DFT results

compound  symmetry  system  theory  result
rhombohedral Y₂CrN  R3̄m  (0001) in-plane biaxial strain of -1.5%  r2SCAN  lattice parameter a 3.398 Å; unit-cell parameter c 23.96 Å; volumetric mass density 5.070 g/cc; ⟨d_NN⟩ 2.616 Å; shortest bond length from Cr to its first coordination sphere 3.268 Å; maximum distance from Cr to its first-shell neighbors 3.398 Å
Ge8SiC  Imm2  -2.4% biaxial strain in the (001) plane  r2SCAN  lattice parameter a 3.747 Å; lattice constant b 3.750 Å; unit-cell parameter c 27.74 Å; volumetric mass density 5.292 g/cc; ⟨d_NN⟩ 2.307 Å; shortest bond length from C to its first coordination sphere 2.154 Å